Simulation summary

Compound  Space group  System  Theory  Remark  Result
InGaZnO4 (amorphous, low density, 4.75 g/cm³)  -  O atom (bonded to 2 Ga and 1 Zn; 3.94 Å from the defect) at an O vacancy (charge +2; the missing O was bonded to 1 In, 1 Ga and 1 Zn; nearest metals Zn at 1.9 Å, In at 2.2 Å, Ga at 2.5 Å, Ga at 3.2 Å and Ga at 3.3 Å)  LAK on r²SCAN geometries  such values missed their lab check; a learned potential made the glass  ¹⁷O quadrupolar coupling constant C_Q 3.81 MHz
o-HfO2  #29  Ti_Hf-Vac_Hf complex, lowest-energy structure taken separately for each charge  DFT-HSE06  not checked against measurements  lowest principal value of the elastic dipole tensor for q = -2, EF = E_VBM (positive = expansive) -6.3 eV; middle principal elastic dipole moment at charge -2, Fermi level at VBM (sign convention: positive expands the crystal) 5.8 eV; largest eigenvalue of the defect force-dipole tensor at charge -2, with the Fermi level at the valence band edge (positive when the defect expands the lattice) 14.5 eV
intermediate in the aqueous cleavage of the Hf-O bond of Hf(OH)3-OZr(OH)3 (a cluster model of doped or mixed HfO2) by HF  -  3 further explicit waters, etchant at 1 mol/L, a path on which the metal first binds the new group; at this point: with the bond whole and a new group other than water on the metal  ωB97M-V/SMD//B3LYP-D4  -  Wiberg bond index of the Hf–O bond to the leaving group 0.45; IAO atomic charge at the Hf centre 1.73 e; IAO partial charge of the leaving oxygen atom -0.83 e; Wiberg bond order (WBO) of the new hafnium–fluorine bond 0.61
beta-Ga2O3  -  Mg_Ga defect, charge +1, spin 1, on the Ga site with 6 O at a mean 2.00 Å, about C1 symmetry, nucleus: Mg with 6 O at 1.99 to 2.15 Å, part of the defect, 2.15 Å from the atom with the most spin  DD-PBE0 on HSE06 geometries  -  magnesium-25 quadrupole coupling constant eQV_zz/h 5.78 MHz; Voronoi spin population of the atom -0.006 electrons
a-In-Zn-O (cation ratio In:Zn = 5:1)  -  O atom (bonded to 3 In and 1 Zn; 3.11 Å from the defect) at an O vacancy holding one H (charge +1; as H on metal; the missing O was bonded to 1 In and 2 Zn; nearest metals In at 1.8 Å, Zn at 2.1 Å, Zn at 2.7 Å, In at 3.6 Å and In at 3.6 Å)  LAK on r²SCAN geometries  such values missed their lab check; a learned potential made the glass  ¹⁷O quadrupolar coupling constant C_Q -1.79 MHz
dissociation of adsorbed CH2CHO into adsorbed CH2CO and H on Ir(111)  -  -  harmonic transition-state theory on r²SCAN+rVV10//rev-vdW-DF2  the same calculation in rev-vdW-DF2 missed its lab check on barriers  log₁₀ of the forward rate constant kf (s⁻¹) at 200 °C 12.5; log₁₀ of the forward rate constant kf (s⁻¹) at 300 °C 12.6; log₁₀ of the forward rate constant kf (s⁻¹) at 400 °C 12.6; log10 kb (s⁻¹ per site, unit coverages) at 300 °C 8.0
NO/Mo(110)  -  -  RPBE//rev-vdW-DF2  the same calculation in rev-vdW-DF2 missed its lab check  adsorption energy E_ads (negative = bound) -2.97 eV; E_form (ref. NH3(g), H2O(g), H2(g)) 1.13 eV
isolated neutral Ti–As diatomic system  -  lowest state found, a positive value means As is the positive end of the dipole  scalar-relativistic r²SCAN  -  dipole moment function μ(R) at R = 0.25 Å 0.02 D; dipole moment function μ(R) at R = 0.3 Å -0.31 D; dipole moment function μ(R) at R = 0.35 Å -1.14 D; dipole moment function μ(R) at R = 0.4 Å -2.43 D; dipole moment function μ(R) at R = 0.45 Å -4.03 D; dipole moment function μ(R) at R = 0.5 Å -2.88 D
C interstitial at the (-5 -3 4)/(-3 2 1) asymmetric GB (31°) of θ-CuAl2  -  site no. 2 of 95 in order of increasing energy from a machine-learning potential, 0.91 solutes per nm²  LAK + Landauer transport  the same calculation in r2SCAN missed its lab check on pure metals' clean boundaries  change in specific resistance relative to the clean grain boundary 0.069 fΩ m²; AR 1.10 fΩ m²; average reflection probability R for electrons incident from the (-5 -3 4) grain 51.4 %; average reflection probability R for electrons incident from the (-3 2 1) grain 49.9 %; Landauer conductance per unit area 0.4588 ×10¹⁵ S/m²
beta-Si3N4  P63/m  interstitial Fe, net spin 3 μB at charge -1 and 2 μB at charge -2, in a metastable form at charge -2  DD-r²SCAN  such values missed their lab check  reorganisation energy λ for q = -1, starting at the q = -2 equilibrium geometry 0.77 eV; dimensionless Huang–Rhys coupling constant S for the defect relaxing in charge state -1 from its charge -2 geometry 16; ħΩ (charge -1, -1/-2 configuration coordinate) 38 meV; reorganisation energy λ for q = -2, starting at the q = -1 equilibrium geometry 0.63 eV; dimensionless Huang–Rhys coupling constant S for the defect relaxing in charge state -2 from its charge -1 geometry 13; ħΩ (charge -2, -1/-2 configuration coordinate) 36 meV
Rh8Zn5B4  #65  relaxed using the r2SCAN functional, c the shortest axis and b the longest  LAK + Boltzmann transport with a constant mean free path  the same calculation in r2SCAN missed its lab check; so anisotropic that a polycrystal's value can lie far from the mean  nH(295 K) from the magnitude of the mean Hall coefficient 3.72 ×10²² cm⁻³; ratio of Hall mobility to mean free path (in nm) at 295 K 0.908 cm²/Vs
wurtzite GaN  -  Mn_Ga-Vac_Ga complex, μ_tot(q = 0) = 5 μB, μ_tot(q = -1) = 4 μB  HISS  the spin is unsure; such values missed their lab check  spectral width of the emission at T = 0 K (e⁻ capture, initial q = 0) 0.44 eV; emission bandwidth at 0 K for hole capture by a center of charge -1 0.42 eV
NbN  #187  Si_Nb defect, chemical potentials bounded by the elemental phases or spontaneous vacancy formation, competing compounds not considered  DFT-r2SCAN  not checked against measurements  heat of solution of bulk silicon at the Nb-rich limit 4.48 eV; heat of solution of bulk silicon at the N-rich limit 1.82 eV
bare monoclinic ZrO2(-111)  -  reaction Zr* + NbCl5(g) → [1 Nb in Zr's place, with 1 Cl adsorbed]* + ZrCl4(g) at a top Zr atom (originally bonded to 6 O), 1.33 nm² cell  r²SCAN+rVV10  not checked against measurements  conversion-step reaction energy (negative = exothermic) -1.17 eV
amorphous Si2N2O with 1.7 NH2, 3.4 OH and 3.4 NH per nm²  -  reaction O-H* + SnCl4 → O-SnCl3* + HCl, 1.18 nm² cell  HSE06-D3(BJ)//r²SCAN+rVV10  r2SCAN+rVV10 missed its lab check on barriers; its edge-sharing tetrahedra may be unusually reactive; one patch of a glass that a learned potential made; the slab has a lower form  surface reaction barrier starting from the adsorbed state 0.95 eV; ΔETS (vs. separated reactants) -0.41 eV
iPrOH adsorbed on amorphous SiO2 with 4.1 F per nm²  -  coverage 0.69 per nm², intact  rev-vdW-DF2//r²SCAN+rVV10  not checked against measurements; one small patch, and a learned potential made the glass; the surface is metastable, as it has a lower form  adsorption energy (negative if bound) -0.49 eV
adsorbed C2H4 on Si(111):H with every surface Si site bearing one H  -  associative (non-dissociative) adsorption at 0.87 nm⁻²  RPBE-D3//r²SCAN+rVV10  not checked against measurements; at best metastable, as a reacted form is lower in r2SCAN+rVV10  adsorption energy (negative if bound) -0.15 eV
gas-phase ion-pair formation e⁻ + SiMe3(CH2Ph) → SiMe3⁺ + CH2Ph⁻ + e⁻  -  -  r²SCAN-D4//ωB97X-D3(BJ)  not checked against measurements  thermochemical reaction threshold ΔE(0 K) 8.60 eV
the sublimation 1/4 Ta4F20(s) → TaF5(g)  -  molecular crystal, space group C2/m, 1 formula unit per primitive cell  PBE0-D4//rev-vdW-DF2  the same calculation in rev-vdW-DF2 missed its lab check on differences between like compounds  static energy of sublimation ΔE_sub, phonons and molecular vibrations excluded 89.5 kJ/mol; Δ_subH at 298 K 84.8 kJ/mol
bare TiN(100)  -  reaction RuO4 → RuO4* (between the inhibitors) at a full inhibitor layer of benzotriazole (bound by benzotriazole → C6H4N3* + ½ H2; 5.0 per nm²), less one molecule per cell,, 1.78 nm² cell, gas at 10 Pa  transition-state theory on rev-vdW-DF2//r²SCAN+rVV10  not checked against measurements; from a constrained structure, not a true saddle; the adsorbed precursor is ionized, so this holds only at about one per cell; the top may be a constrained point on the way into the layer; with estimated vibrations  log10 of the forward rate constant from the adsorbed state (s⁻¹) at 250 °C 1.8
RhAl  Pm-3m  in shear on (112) along [-1-11], other stresses relaxed  DFT-r2SCAN  -  stiffness of the softest long-wavelength acoustic mode at a shear strain of 28% 26.3 GPa
gaseous ReOF  -  name: fluorooxorhenium  ωB97X-D3(BJ)  -  internuclear separation R(Re–O) 1.660 Å; internuclear separation R(Re–F) 1.848 Å; θ(F–Re–O) 142 deg
O interstitial at the asymmetric 22° (10 -9 -1 7)/(5 -11 6 7) grain boundary in hcp Ru  -  site no. 26 of 136 in order of increasing energy from a machine-learning potential, 0.84 solutes per nm²  DFT-r2SCAN  not checked against measurements; the solute changed the boundary's structure  segregation energy relative to the most stable bulk Ru site (negative = bound) -2.01 eV
bare Cu(100)  -  ordered monolayer of the thiol C11H24S (R-SH → RS* + ½ H2, R = undecyl)  rev-vdW-DF2  this kind of calculation missed its lab check; without the metal adatoms that real thiolates bind  surface coverage that minimizes the energy per molecule (out of 3.94, 4.51 and 5.26) 3.94 molecules/nm²
isolated neutral Li–Tl diatomic system  -  ΔE = E_pair − ΣE_atom, lowest electronic state identified  scalar-relativistic r²SCAN  not checked against measurements  two-body interaction energy at 0.4 Å separation 780.5 eV; two-body interaction energy at 0.45 Å separation 564.0 eV; two-body interaction energy at 0.5 Å separation 417.4 eV; two-body interaction energy at 0.6 Å separation 243.3 eV
InP  #216  [11-2] shear on (111) at fixed hydrostatic p = 4 GPa, other σij relaxed, σ and ε taken with respect to the unsheared state at p  DFT-r2SCAN  -  stiffness of the softest long-wavelength acoustic mode at a shear strain of 28% 5.3 GPa
bare C54-TiSi2(001) versus amorphous SiO2 with 4.1 OH per nm²  -  initial uptake of Mo(CO)6 with no inhibitor, precursor at 10 Pa  transition-state theory on rev-vdW-DF2//r²SCAN+rVV10 (no better than guessing on published processes)  this method missed its lab check on sticking probabilities; first steps on ideal surfaces, not a film's selectivity; one patch of a glass that a learned potential made; the slab has a lower form; this approach missed its lab check on selectivity; uptake on TiSi2(001) may be too high  log10 of the uptake rate ratio, TiSi2(001) versus SiO2, 150 °C 11.6; log10 of the uptake rate ratio, TiSi2(001) versus SiO2, 250 °C 10.3; log10 of the uptake rate ratio, TiSi2(001) versus SiO2, 350 °C 9.3
(110) slab in vacuum with 7 cation layers cleaved from bulk rock-salt AlN (space group Fm-3m)  -  bare surfaces  r²SCAN+rVV10  the same calculation in HSE06 missed its lab check; the k-mesh can miss a band edge  bulk-referenced ionization potential (average of the two surfaces) 5.63 eV
V_O in a-In-Ga-O (In:Ga = 1:2)  -  model 7 (180 atoms/cell)  HISS  a learned potential made the glass; not checked against measurements  effective long-range hopping barrier with the deepest site as energy zero, charge +2 2.54 eV
[Ni(C4H13N3)(H2O)3]²⁺ complex in water  -  octahedral, triplet, ligand bound by 3 amine N; ligand, in any protonation state: diethylenetriamine  ωB97M-V/SMD//B3LYP-D4 with no outer waters  -  intrinsic atomic orbital (IAO) charge of the Ni atom 1.32 e; intrinsic atomic orbital charge on the diethylenetriamine ligand 0.43 e; average IAO charge per water ligand 0.08 e; max q_IAO(H) 0.432 e; spin population at the Ni center 1.72
amorphous In-Ga-Zn oxide (In:Ga:Zn = 1:2:1)  -  Zn atom (bonded to 5 O at 2.00 to 2.24 Å), defect-free, quenched sample 4  r²SCAN with semicore states  such values missed their lab check; a learned potential made the glass  C_Q(⁶⁷Zn) 22.7 MHz
gas-phase dissociative electron attachment e⁻ + c-C4HF7 → C4HF6⁻ (SMILES F[C]1C(F)C(F)(F)C1(F)F) + F  -  parent molecule: heptafluorocyclobutane  B2GP-PLYP-D3(BJ)//ωB97X-D3(BJ)  not checked against measurements  thermochemical reaction threshold ΔE(0 K) 2.14 eV